With PBE, we obtain for In4AlN3P2 (space group No. 160) an E_form of -0.03 eV per atom.